crystal	symmetry	case	functional	remark	result
V2TiZrS8	No. 12	-	DFT-LDA	doubtful: it includes the strain energy of another functional's geometry	ΔHf -1.22 eV atom⁻¹
AuAsSe	No. 8	at the lattice parameters of AuAsTe	r²SCAN+D3(BJ)	-	wavenumber of the lowest-lying optical phonon at the Brillouin zone centre (negative if imaginary) 61.61 1/cm